Calculated properties

Ti2TaGe2 (P4/mbm, tetragonal), (1 0 0) facet, 6.8 Å thick / DFT (PBEsol) / density of states within about 0.2 eV of the Fermi level: 1.045 states/eV per atom
TiCo2Al2, (100) slab, approximately 11 Å thick, with Ru on the outermost Al sites / DFT (r2SCAN) / density of states within about 0.2 eV of the Fermi level: 0.603 states/eV per atom / spin polarisation near the Fermi level: 5.79 % / largest spin moment on one atom: 1.659 μB
NiCuZnAl (P4mm, tetragonal), (1 1 0) facet, 6.1 Å thick / hybrid DFT (HSE06) (remark: doubtful) / density of states within about 0.2 eV of the Fermi level: 0.276 states/eV per atom
La2NiSn4 (Amm2, orthorhombic), (1 1 0) facet, 6.4 Å thick / r2SCAN+rVV10 / density of states within about 0.2 eV of the Fermi level: 0.392 states/eV per atom
VNi (P4/nmm, tetragonal) / r2SCAN+rVV10 / density of states within about 0.2 eV of the Fermi level: 0.756 states/eV per atom / mean Fermi velocity: 3.102 10⁵ m/s
Y3RhPd2InSn2 (Amm2, orthorhombic), (0 1 0) facet, 13.3 Å thick / SOGGA (remark: doubtful) / density of states within about 0.2 eV of the Fermi level: 0.482 states/eV per atom
RhPt2, (001) film, about 12 Å thick, with Pd for the outermost Pt / DFT (r2SCAN) / density of states within about 0.2 eV of the Fermi level: 1.687 states/eV per atom
TaMn5Al4 (P4/mmm) / hybrid DFT (HSE06) / density of states within about 0.2 eV of the Fermi level: 0.324 states/eV per atom / spin polarisation near the Fermi level: -4.56 % / largest spin moment on one atom: 3.535 μB
Lu2BiO2 (I4/mmm, tetragonal), (1 0 1) facet, 10.9 Å thick / DFT (PBEsol) (remark: doubtful) / density of states within about 0.2 eV of the Fermi level: 0.077 states/eV per atom
Co4PtNi8 (C2/m, monoclinic), (1 0 0) facet, 11.7 Å thick / DFT (PBEsol) / density of states within about 0.2 eV of the Fermi level: 1.287 states/eV per atom / spin polarisation near the Fermi level: -75.80 % / largest spin moment on one atom: 1.958 μB
Fe2CoNi2 (R-3m), (10-11) surface, 6.4 Å film / r2SCAN+rVV10 / density of states within about 0.2 eV of the Fermi level: 0.824 states/eV per atom / spin polarisation near the Fermi level: -65.19 % / largest spin moment on one atom: 3.136 μB
Ca2PdAu, (010) slab, around 9 Å in thickness, indices relative to the ordered structure's axes / DFT (PBEsol) (remark: doubtful) / density of states within about 0.2 eV of the Fermi level: 0.491 states/eV per atom
Nb2CoAl3, (10-10) slab, ≈13-Å-thick layer with the outermost Al substituted by Ru, indices in the ordered crystal's lattice basis / DFT (PBEsol) / density of states within about 0.2 eV of the Fermi level: 0.954 states/eV per atom
Ag4Cu5 (P-1, triclinic), (0 0 1) facet, 11.6 Å thick / DFT (PBEsol) / density of states within about 0.2 eV of the Fermi level: 0.299 states/eV per atom
Ir8In (I4/mmm, tetragonal) / WC / density of states within about 0.2 eV of the Fermi level: 1.170 states/eV per atom
CaFe2Si2 (I4/mmm, tetragonal), (1 0 1) facet, 10.8 Å thick / HSE12s / density of states within about 0.2 eV of the Fermi level: 0.328 states/eV per atom / spin polarisation near the Fermi level: 28.04 % / largest spin moment on one atom: 3.291 μB
ErCo2Si2 (I4/mmm, tetragonal) / TM / density of states within about 0.2 eV of the Fermi level: 1.421 states/eV per atom / spin polarisation near the Fermi level: -71.85 % / largest spin moment on one atom: 2.666 μB
La2Cu2Ga (P4/mbm, tetragonal), (1 0 1) facet, 3.5 Å thick / WC / density of states within about 0.2 eV of the Fermi level: 0.922 states/eV per atom
ScHf5C6 (C2/m, monoclinic), (0 1 0) facet, 4.9 Å thick / DFT (r2SCAN) / density of states within about 0.2 eV of the Fermi level: 0.456 states/eV per atom
Hf4GeC2P (P-6m2, hexagonal), (11-20) facet, 5.0 Å thick / DFT (PBEsol) / density of states within about 0.2 eV of the Fermi level: 0.576 states/eV per atom
Rh2Zn4GeSi (P-6m2, hexagonal), (11-20) facet, 6.1 Å thick / optB88-vdW (remark: doubtful: the cells may differ in a second way, such as a distortion that only some of them made, so their differences needn't come from the stated change) / density of states within about 0.2 eV of the Fermi level: 0.468 states/eV per atom
Ti4FeRh (P4/mmm, tetragonal), (1 1 0) facet, 4.2 Å thick / DFT (PBEsol) (remark: doubtful) / density of states within about 0.2 eV of the Fermi level: 1.446 states/eV per atom
Mg2LaZn2Sn2 (R-3m), (11-20) surface, 11.7 Å film / optPBE-vdW (remark: doubtful) / density of states within about 0.2 eV of the Fermi level: 0.414 states/eV per atom
nickel disulphide (NiS2) (Pnnm, orthorhombic), (1 0 0) facet, 18.1 Å thick / SOGGA / density of states within about 0.2 eV of the Fermi level: 0.716 states/eV per atom
Ta5Co (C2/m, monoclinic), (1 0 0) facet, 19.2 Å thick / HSE12s (remark: doubtful: the cells may be in different spin or electronic states, so their differences needn't come from the stated change) / density of states within about 0.2 eV of the Fermi level: 0.650 states/eV per atom
ZrAu2, (100) slab, approximately 7 Å thick, with Ag on the outermost Au sites / BLYP / density of states within about 0.2 eV of the Fermi level: 1.024 states/eV per atom
Ru2Ni3Cu2 (R3m, rhombohedral), (11-20) facet, 6.4 Å thick / DFT (PBEsol) / density of states within about 0.2 eV of the Fermi level: 1.263 states/eV per atom / spin polarisation near the Fermi level: -32.99 % / largest spin moment on one atom: 0.597 μB
AgCu4 (C2/m, monoclinic) / DFT (r2SCAN) / density of states within about 0.2 eV of the Fermi level: 0.280 states/eV per atom
NbRu2RhAl2 (P4mm, tetragonal), (1 1 0) facet, 6.5 Å thick / DFT (PBEsol) / density of states within about 0.2 eV of the Fermi level: 0.771 states/eV per atom
SrGa2Si2 (P-3m1), (11-20) surface, 8.4 Å film / DFT-LDA / density of states within about 0.2 eV of the Fermi level: 0.197 states/eV per atom
Fr2TaCl6 (Fm-3m, cubic) / BLYP / density of states within about 0.2 eV of the Fermi level: 1.329 states/eV per atom
LuAu3 (Pmmn), (100) surface, 7.4 Å film / hybrid DFT (HSE06) (remark: doubtful) / density of states within about 0.2 eV of the Fermi level: 0.316 states/eV per atom